Calculated properties

DFT-r2SCAN predicts that BaCaSiO$_{4}$ in Pnma has a B$_{0}$ of 88 GPa. r2SCAN+rVV10 gives TiWCS$_{2}$ in P3m1 a net magnetization of 0.0 μ_B/atom. DFT-PBEsol predicts that BiRh$_{2}$Te$_{3}$ in Pc has a crystallographic density D$_{x}$ of 9.79 g/cm3 and an electronic density of states at the Fermi level N(E$_{F}$) of 0.63 per eV per atom. DFT-r2SCAN predicts that CaAlCrO$_{4}$(102) surface in P2$_{1}$/m has a surface energy per unit area of 1.4 J m-2. vdW-DF3-opt2 gives LaN in P4/nmm a net magnetization of 0.0 μ_B/atom. DFT-r2SCAN predicts that BeAlF$_{5}$ in Pnma has a crystallographic density D$_{x}$ of 2.89 g/cm3, a decomposition energy (negative if stable) of 5 meV per atom and an E$_{coh}$ per atom of 5.39 eV atom⁻¹. DFT-r2SCAN predicts that Cu$_{6}$Au$_{3}$Ge(100) surface in P2$_{1}$/m has a WF of 4.7 eV. DFT-PBEsol predicts that SrGeN$_{2}$ in P2$_{1}$2$_{1}$2$_{1}$ has a heat of formation of -0.7 eV atom⁻¹.